Simulation summary

amorphous InGaZnO4 surface carrying 6.9 × 10¹⁴ OH/cm², band of the antisymmetric Zn-O stretch of O bonded to Hf and two Zn (one mode per cell) at the reacting site before the step O-H* + O-HfCl3* → (O)2HfCl2* + HCl (earlier: HfCl4 binds at O-H and loses Cl as HCl), cell covering 1.2 square nanometres
functional: GGA-PBEsol
remark: not checked against measurements; one small patch, and a learned potential made the glass; less sure, as it couples to atoms that were held; rough, from few k-points
infrared intensity (per cell, summed over both in-plane directions): 110 km/mol

(101) surface of α-cristobalite SiO2 with 4.9 Q³ silanols/nm², band of the Si-O stretch of OH bonded to Si (mixed with the bend of OH bonded to Si; motion of the slab's own bonds; 8 modes per cell) at the reacting site before the step O-H* + SiMe3Cl → O-SiMe2Cl* + CH4, cell covering 1.6 square nanometres
functional: GGA-PBEsol
remark: not checked against measurements
infrared intensity (per cell, field normal to the surface): 510 km/mol